Calculated properties

When Ir3CuAl6 (space group P3m1) (in the Ni3CuAl6 lattice) is calculated with PBEsol, the density of states within about 0.2 eV of the Fermi level is 0.376 states/eV per atom. When Sr3CaNi4O8 (space group Pm) is calculated with HSE06, the magnetic moment is 0.50 μB/atom. We ran r2SCAN+D3(BJ)+SOC on Mg4Pd3Cu (space group Fmmm) and found that its density of states within about 0.4 eV of the Fermi level is 0.336 states/eV per atom. When Zn4Cu3 (space group I4/mmm) is calculated with PBEsol, the volume is 12.6 Å³/atom. When C5N4 (space group R3c) is calculated with rev-vdW-DF2, the calculated band gap is 5.65 eV. When Pb2SeS3 (space group Cmmm) is calculated with PET-MAD-S 1.6 (machine-learned potential), the bulk modulus is 50 GPa. When ZnCd7SeTe7 (space group Pmm2) is calculated with SevenNet-0 (machine-learned potential), the volume is 34.7 Å³/atom. We ran PBEsol on Ti2ScN (space group R-3m) and found that its volume is 14.6 Å³/atom. We ran r2SCAN+SOC on double perovskite Ba2MgUO6 ((111) biaxial strain, ε = +1%) and found that its calculated smallest direct gap is 1.999 eV. We ran SevenNet-0 (machine-learned potential) on RuBi2O6 (space group C2/m) ((100) biaxial strain, ε = -0.8%) and found that its energy relative to the unstrained cell is 1.005 meV/atom and its mean in-plane stress, positive in tension is -1.458 GPa. When CoNi2InSb (space group P3m1) is calculated with PBEsol+DMFT, the largest lasting moment of a d shell in the paramagnet is 0.381 μB, the largest instantaneous moment of a d shell is 1.437 μB and the mass enhancement of the quasiparticles is 1.574. When CoPt3Al12 (space group P4/mmm) is calculated with EAM (force field), the lowest optical phonon at the zone centre (negative if imaginary) is 53.99 cm⁻¹.